DFT results

formula	system	theory	remark	result
low-density a-InGaZnO4 model with ρ = 5.24 g·cm⁻³	O atom (bonded to 2 In and 1 Zn at 1.95 to 2.13 Å), defect-free, melt-quenched sample 8	LAK on r2SCAN geometries	such values missed their lab check; a learned potential made the glass	quadrupole coupling C_Q of ¹⁷O 4.54 MHz
amorphous In-Ga-Zn oxide (In:Ga:Zn = 1:3:2)	O atom (bonded to 3 Ga; 2.92 Å from the defect) at interstitial H (charge -1; as a hydroxyl; nearest metals Ga at 2.5 Å, Zn at 2.5 Å, Ga at 2.6 Å, In at 3.0 Å and Zn at 3.4 Å)	HSE06 on r2SCAN geometries	such values missed their lab check; a learned potential made the glass; metals trap two of the electrons, and in HSE06 such forms are almost never as stable as charge +1	quadrupole coupling C_Q of ¹⁷O 5.55 MHz
a-InGaZnO (In:Ga:Zn = 1:4:1)	O atom (bonded to 2 Ga and 1 Zn; 3.32 Å from the defect) at an O vacancy (charge 0; the missing O was bonded to 3 Ga; nearest metals Ga at 1.5 Å, Ga at 1.7 Å, Ga at 2.3 Å, Ga at 3.1 Å and Zn at 3.1 Å)	LAK on r2SCAN geometries	such values missed their lab check; a learned potential made the glass	quadrupole coupling C_Q of ¹⁷O 5.16 MHz
a-InGaZnO (In:Ga:Zn = 1:1:4)	O atom (bonded to 1 In, 1 Ga and 1 Zn; 3.88 Å from the defect) at interstitial H (charge +1; as a hydroxyl; nearest metals Ga at 2.5 Å, Zn at 2.5 Å, Zn at 2.5 Å, Zn at 2.6 Å and Zn at 2.9 Å)	HSE06 on r2SCAN geometries	such values missed their lab check; a learned potential made the glass	quadrupole coupling C_Q of ¹⁷O 5.49 MHz
a-InGaZnO (In:Ga:Zn = 1:1:2)	O atom (bonded to 2 In, 1 Ga and 1 Zn; 3.76 Å from the defect) at interstitial H (charge -1; as H on metal; nearest metals Zn at 1.8 Å, In at 1.9 Å, Zn at 2.9 Å, Ga at 3.0 Å and Zn at 3.2 Å)	LAK on r2SCAN geometries	such values missed their lab check; a learned potential made the glass; usually not the lowest form at this charge	quadrupole coupling C_Q of ¹⁷O 2.76 MHz
a-InGaZnO (In:Ga:Zn = 1:3:6)	O atom (bonded to 2 Ga and 2 Zn; 2.66 Å from the defect) at an O vacancy (charge 0; the missing O was bonded to 2 Ga and 1 Zn; nearest metals Ga at 1.3 Å, Ga at 1.7 Å, Zn at 2.3 Å, Ga at 3.1 Å and Zn at 3.1 Å)	r2SCAN	such values missed their lab check; a learned potential made the glass	quadrupole coupling C_Q of ¹⁷O -1.91 MHz; field-gradient asymmetry η 0.52
a-InGaZnO (In:Ga:Zn = 3:1:1)	O atom (bonded to 3 In and 1 Ga; 3.72 Å from the defect) at an O vacancy holding two H (charge +2; as one H on metal and a hydroxyl; the missing O was bonded to 2 In and 2 Zn; nearest metals In at 2.0 Å, Zn at 2.2 Å, In at 2.4 Å, Zn at 2.7 Å and Zn at 3.1 Å)	LAK on r2SCAN geometries	such values missed their lab check; a learned potential made the glass	quadrupole coupling C_Q of ¹⁷O -1.53 MHz
amorphous In-Ga-Zn oxide (In:Ga:Zn = 1:2:1)	O atom (bonded to 1 Ga and 2 Zn; 3.29 Å from the defect) at an O vacancy holding one H (charge +1; as H on metal; the missing O was bonded to 1 In, 2 Ga and 1 Zn; nearest metals Zn at 1.9 Å, In at 2.0 Å, Ga at 2.4 Å, Ga at 2.9 Å and Ga at 3.2 Å)	LAK on r2SCAN geometries	such values missed their lab check; a learned potential made the glass; includes a lasting rearrangement of the glass	quadrupole coupling C_Q of ¹⁷O 4.13 MHz
a-InGaZnO (In:Ga:Zn = 2:3:1)	O atom (bonded to 2 Ga and 1 Zn; 3.29 Å from the defect) at an O vacancy (charge 0; the missing O was bonded to 1 In and 2 Ga; nearest metals Ga at 1.4 Å, Ga at 1.7 Å, In at 2.3 Å, Ga at 3.5 Å and Zn at 3.6 Å)	r2SCAN	such values missed their lab check; a learned potential made the glass; the sign means little, as η is near 1	quadrupole coupling C_Q of ¹⁷O -4.89 MHz; field-gradient asymmetry η 0.98
a-InGaZnO (In:Ga:Zn = 2:1:2)	O atom (bonded to 1 In, 1 Ga and 1 Zn; 3.34 Å from the defect) at interstitial H (charge -1; as a hydroxyl; nearest metals Ga at 2.3 Å, In at 2.4 Å, Zn at 2.7 Å, In at 2.7 Å and Zn at 2.8 Å)	r2SCAN	such values missed their lab check; a learned potential made the glass; it may ionize in a larger cell; metals trap two of the electrons, and in HSE06 such forms are almost never as stable as charge +1	quadrupole coupling C_Q of ¹⁷O -5.58 MHz; field-gradient asymmetry η 0.83
a-InGaZnO (In:Ga:Zn = 2:2:1)	O atom (bonded to 1 In and 2 Ga; 2.83 Å from the defect) at interstitial H (charge -1; as a hydroxyl; nearest metals Zn at 2.2 Å, In at 2.5 Å, In at 2.6 Å, Ga at 2.7 Å and Zn at 2.7 Å)	LAK on r2SCAN geometries	such values missed their lab check; a learned potential made the glass; metals trap two of the electrons, and in HSE06 such forms are almost never as stable as charge +1; includes a lasting rearrangement of the glass	quadrupole coupling C_Q of ¹⁷O 5.91 MHz
amorphous In-Ga oxide (In:Ga = 3:1)	O atom (bonded to 3 In; 2.73 Å from the defect) at an O vacancy holding two H (charge 0; as two H on metals; the missing O was bonded to 3 In; nearest metals In at 1.9 Å, In at 2.1 Å, In at 2.1 Å, In at 3.7 Å and In at 3.7 Å)	LAK on r2SCAN geometries	such values missed their lab check; a learned potential made the glass	quadrupole coupling C_Q of ¹⁷O -2.68 MHz
amorphous In-Ga-Zn oxide (In:Ga:Zn = 10:1:1)	O atom (bonded to 3 In and 1 Ga; 3.68 Å from the defect) at interstitial H (charge -1; as H on metal; nearest metals In at 1.9 Å, In at 2.3 Å, In at 2.9 Å, Ga at 3.1 Å and Ga at 3.4 Å)	r2SCAN	such values missed their lab check; a learned potential made the glass; usually not the lowest form at this charge	quadrupole coupling C_Q of ¹⁷O 2.18 MHz; field-gradient asymmetry η 0.69
amorphous In-Zn mixed oxide with a molar In-to-Zn ratio of 1:1	O atom (bonded to 3 In and 1 Zn; 3.15 Å from the defect) at an O vacancy (charge +2; the missing O was bonded to 4 In; nearest metals In at 2.3 Å, In at 2.3 Å, In at 2.3 Å, In at 2.5 Å and In at 3.3 Å)	LAK on r2SCAN geometries	such values missed their lab check; a learned potential made the glass; the structure isn't a minimum in HSE06; includes a lasting rearrangement of the glass	quadrupole coupling C_Q of ¹⁷O -1.37 MHz
amorphous In-Ga-Zn oxide (In:Ga:Zn = 4:1:1)	O atom (bonded to 2 In and 1 Ga; 3.31 Å from the defect) at interstitial H (charge -1; as H on metal; nearest metals In at 1.9 Å, In at 2.1 Å, In at 2.9 Å, In at 3.0 Å and Zn at 3.4 Å)	r2SCAN	such values missed their lab check; a learned potential made the glass; usually not the lowest form at this charge	quadrupole coupling C_Q of ¹⁷O 5.18 MHz; field-gradient asymmetry η 0.35
amorphous In-Ga-Zn oxide (In:Ga:Zn = 3:1:2)	O atom (bonded to 1 In and 2 Zn at 1.92 to 2.04 Å), defect-free, quenched sample 7	LAK on r2SCAN geometries	such values missed their lab check; a learned potential made the glass	quadrupole coupling C_Q of ¹⁷O 2.79 MHz